Computed values

formula & symmetry & case & functional & remark & result & experiment \\
\hline
tetragonal Al₄PtNiCo₄Ir₂Ti₄ & I-42m, #121 & uniaxial [001] strain of +2% & r2SCAN meta-GGA & - & density of states within about 0.4 eV of the Fermi level 0.335 states/eV per atom; spin polarisation near the Fermi level 70.61 %; largest spin moment on one atom 1.461 μB; energy relative to the unstrained cell 2.836 meV/atom; uniaxial stress, positive in tension 3.513 GPa & - \\
CaPd6Bi & Amm2 & - & vdW-DF3-opt2 & - & density of states within about 0.4 eV of the Fermi level 0.528 states/eV per atom & - \\
trigonal Mo₂WO₈ & P-3m1, #164 & +3% (001) biaxial strain & r2SCAN+rVV10 & - & density of states within about 0.4 eV of the Fermi level 0.311 states/eV per atom; energy relative to the unstrained cell 11.63 meV/atom; mean in-plane stress, positive in tension 3.536 GPa & - \\
monoclinic Pt₃Pd₃Si₈ & P2/m, #10 & using the Pd₃Pt₃Ge₈ cell parameters & r2SCAN+rVV10 & doubtful: the cells may differ in a second way, such as a distortion that only some of them made, so their differences needn't come from the stated change & density of states within about 0.4 eV of the Fermi level 0.331 states/eV per atom & - \\
rhombohedral Mo₃Cr₃Si₂ & R-3, #148 & under 5 GPa pressure & OFR2 & - & density of states within about 0.4 eV of the Fermi level 0.597 states/eV per atom & - \\
tetragonal PbPu₃ & P4mm, #99 & - & rev-vdW-DF2 & - & density of states within about 0.4 eV of the Fermi level 3.348 states/eV per atom; largest spin moment on one atom 5.257 μB & - \\
tetragonal Ni₄PdIrGe₄Si₂ & I4mm, #107 & +2.4% (100) biaxial strain & HSE06 hybrid DFT & - & density of states within about 0.4 eV of the Fermi level 0.342 states/eV per atom; energy relative to the unstrained cell 11.61 meV/atom; mean in-plane stress, positive in tension 5.556 GPa & - \\
tetragonal Zn₂Ir₄TiHf & I-4m2, #119 & - & rev-vdW-DF2 & - & density of states within about 0.4 eV of the Fermi level 0.428 states/eV per atom & - \\
cubic molybdenum dioxide (MoO₂) & Pa-3, #205 & - & LAK & - & density of states within about 0.4 eV of the Fermi level 0.223 states/eV per atom; spin polarisation near the Fermi level 99.86 %; largest spin moment on one atom 1.931 μB & - \\
monoclinic CuSc₄O₇ & C2/m, #12 & - & r2SCAN+rVV10 & - & density of states within about 0.4 eV of the Fermi level 0.067 states/eV per atom & - \\
Cr5B3 & I4/mcm & -0.75% biaxial strain in the (001) plane & HISS & - & density of states within about 0.4 eV of the Fermi level 0.444 states/eV per atom; energy relative to the unstrained cell 2.142 meV/atom; mean in-plane stress, positive in tension -5.316 GPa & - \\
TiWCo9Cu & R3m & +1.5% uniaxial strain along [1-100] & DFT (PBEsol) & - & density of states within about 0.4 eV of the Fermi level 1.095 states/eV per atom; spin polarisation near the Fermi level -46.46 %; largest spin moment on one atom 1.366 μB; energy relative to the unstrained cell 2.137 meV/atom; uniaxial stress, positive in tension 4.095 GPa & - \\
tetragonal Sn₂WO₆ & P4₂/mnm, #136 & - & DFT (PBEsol) & - & density of states within about 0.4 eV of the Fermi level 0.235 states/eV per atom & - \\
orthorhombic Au₂Ni & Cmmm, #65 & ordered, space group Cmmm & WC & doubtful & density of states within about 0.4 eV of the Fermi level 1.297 states/eV per atom & - \\
Ta3Mn7FeAl & P3m1 & - & r2SCAN meta-GGA & - & density of states within about 0.4 eV of the Fermi level 0.860 states/eV per atom; spin polarisation near the Fermi level 28.10 %; largest spin moment on one atom 1.908 μB & - \\
monoclinic VNa₂S₂F & C2/m, #12 & - & optPBE-vdW & - & density of states within about 0.4 eV of the Fermi level 0.433 states/eV per atom; largest spin moment on one atom 1.519 μB & - \\
hexagonal Co₂Nb & P6₃/mmc, #194 & +1.6% (0001) biaxial strain & r2SCAN meta-GGA & - & density of states within about 0.4 eV of the Fermi level 1.283 states/eV per atom; spin polarisation near the Fermi level -13.67 %; largest spin moment on one atom 1.677 μB & - \\
orthorhombic Pd₂Cr & Fmmm, #69 & - & DFT (PBEsol) & - & density of states within about 0.4 eV of the Fermi level 0.860 states/eV per atom; largest spin moment on one atom 2.424 μB & - \\
cubic AuW₂Se₄ & Fd-3m, #227 & - & WC & - & density of states within about 0.4 eV of the Fermi level 1.046 states/eV per atom & - \\
monoclinic GaCaP₂O₈ & C2/m, #12 & - & LAK & - & density of states within about 0.4 eV of the Fermi level 0.544 states/eV per atom & - \\
WPd12 & Im-3 & - & HSE06 hybrid DFT & - & density of states within about 0.4 eV of the Fermi level 0.679 states/eV per atom; shear modulus (Hill average) 52.31 GPa; Young's modulus (Hill average) 141.7 GPa; elastic constant C11 250.5 GPa; elastic constant C12 118.7 GPa; elastic constant C44 44.79 GPa & - \\
monoclinic AlHfZr₄N₆ & C2/m, #12 & - & r2SCAN meta-GGA & - & density of states within about 0.4 eV of the Fermi level 0.254 states/eV per atom; shear modulus (Hill average) 102.5 GPa; Young's modulus (Hill average) 254.1 GPa; Poisson's ratio (Hill average) 0.239; longitudinal speed of sound in a polycrystal 6.515 km/s; transverse speed of sound in a polycrystal 3.815 km/s & - \\
tetragonal Ta₄Sn₄TeSe₃ & I4mm, #107 & -2% (001) biaxial strain & r2SCAN+D3(BJ) & - & density of states within about 0.4 eV of the Fermi level 0.473 states/eV per atom; mean in-plane stress, positive in tension -3.387 GPa & - \\
tetragonal Ir₂Ru₄Mn₃Hf₃ & P4/mmm, #123 & - & r2SCAN-L & - & density of states within about 0.4 eV of the Fermi level 0.549 states/eV per atom; spin polarisation near the Fermi level 64.45 %; largest spin moment on one atom 3.657 μB & - \\
monoclinic Pd₅Mn₃ & P2/m, #10 & - & BEEF-vdW & - & density of states within about 0.4 eV of the Fermi level 0.477 states/eV per atom; largest spin moment on one atom 3.838 μB & Pd5Mn3 (orthorhombic, Cmmm): ordered moment = 4.2 μB (powder, for Mn, one of two inequivalent Mn sites, neutron diffraction) \\
NiWSe4 & P2/c & +1.5% uniaxial strain along [100], other dimensions held & r2SCAN meta-GGA & - & density of states within about 0.4 eV of the Fermi level 0.631 states/eV per atom; energy relative to the unstrained cell 1.849 meV/atom; uniaxial stress, positive in tension 2.029 GPa & - \\
tetragonal Ti₈AsP₃Sb₄ & I4/mmm, #139 & - & WC & - & density of states within about 0.4 eV of the Fermi level 0.658 states/eV per atom & - \\
hexagonal Ti₃C₂As & P6₃/mmc, #194 & -3% (10-10) biaxial strain & r2SCAN+D3(BJ) & - & density of states within about 0.4 eV of the Fermi level 0.351 states/eV per atom; energy relative to the unstrained cell 24.45 meV/atom; mean in-plane stress, positive in tension -12.19 GPa & - \\
trigonal Al₂TaHf₃C₂ & P-3m1, #164 & - & vdW-DF2 & - & density of states within about 0.4 eV of the Fermi level 0.360 states/eV per atom & - \\
trigonal Zn₂Au₂Pb₃P₄ & P-3m1, #164 & shear strain of +1.2% between the [11-20] and [0001] directions & DFT (PBEsol) & - & density of states within about 0.4 eV of the Fermi level 0.197 states/eV per atom; energy relative to the unstrained cell 0.278 meV/atom; shear stress 0.343 GPa & - \\
Ta2RhAuCo2Cd2 & P-4m2 & - & DFT (PBEsol) & - & density of states within about 0.4 eV of the Fermi level 0.618 states/eV per atom; spin polarisation near the Fermi level 0.94 %; largest spin moment on one atom 1.044 μB & - \\
CaTi2O4 & Cmcm & +4.5% shear strain between [100] and [001] & WC & - & density of states within about 0.4 eV of the Fermi level 0.438 states/eV per atom & - \\